First-principles data

Compound & Space group & Functional & Remark & Result & lab value \\
\hline
Ho2Ir5B4 & Fmmm & the RPA on formation and cohesion (on r2SCAN's orbitals) & - & formation energy by the RPA -0.75 eV per atom & - \\
CrPd2Cu & P4/mmm & the RPA on formation and cohesion (on r2SCAN's orbitals) & - & formation energy by the RPA -0.15 eV per atom; cohesive energy by the RPA 3.66 eV per atom & - \\
alpha-ThSi2-type lanthanum disilicide & I4_1/amd & the RPA on formation and cohesion (on r2SCAN's orbitals) & - & formation energy by the RPA -0.61 eV per atom & formation enthalpy = -44.4 kcal/mol (298 K) \\
YZrB4 & P6/mmm & the RPA on formation and cohesion (on r2SCAN's orbitals) & from hcp Zr & formation energy by the RPA -0.86 eV per atom & - \\
C49 titanium disilicide & - & the RPA on formation and cohesion (on r2SCAN's orbitals) & from hcp Ti & formation energy by the RPA -0.47 eV per atom & TiSi2 (Fddd): formation enthalpy = -42.9 kcal/mol (298 K) \\
Cu5As2 & Ibam & the RPA on formation and cohesion (on r2SCAN's orbitals) & from grey As & formation energy by the RPA 0.00 eV per atom & - \\
NbCuGe & P4/nmm & the RPA on formation and cohesion (on r2SCAN's orbitals) & - & formation energy by the RPA -0.36 eV per atom; cohesive energy by the RPA 5.06 eV per atom & - \\
ZrTa2N4 & Cmcm & the RPA on formation and cohesion (on r2SCAN's orbitals) & from hcp Zr & formation energy by the RPA -1.30 eV per atom & - \\
CaAgZn & C2/m & the RPA on formation and cohesion (on r2SCAN's orbitals) & - & formation energy by the RPA -0.25 eV per atom; cohesive energy by the RPA 2.05 eV per atom & - \\
Ni5Zn2Sb & I4/mmm & the RPA on formation and cohesion (on r2SCAN's orbitals) & - & formation energy by the RPA -0.19 eV per atom; cohesive energy by the RPA 3.47 eV per atom & - \\